{"compound": "a-SiO2 with an OH site density of 4.1 sites/nm²", "system": "reaction O-H* + HfCl4 → O-HfCl3* + HCl at a full inhibitor layer of pivalic acid (bound by tBuCOOH + OH* → C5H9O2* + H2O; 2.8 per nm²), supercell area of 1.45 nm²", "method": "HSE06-D3(BJ)//r2SCAN+rVV10", "remark": "not checked against measurements; one patch of a glass that a learned potential made; the slab has a lower form", "ETS − E(separated reactants) [eV]": -0.52, "activation energy from the adsorbed state [eV]": 0.65, "change in transition-state energy on inhibition, inhibited minus uninhibited, most favourable site on each surface [eV]": 0.22, "reaction energy from the separated reactants to the adsorbed products [eV]": -0.66, "reaction energy to the fully separated products, referenced to the separated reactants [eV]": -0.79}
{"compound": "the gas-phase ion-pair formation e⁻ + SiOF(OH) → SiF(OH)⁺ + O⁻ + e⁻", "method": "B2GP-PLYP-D3(BJ)//ωB97X-D3(BJ)", "remark": "not checked against measurements", "thermochemical onset at 0 K [eV]": 13.87}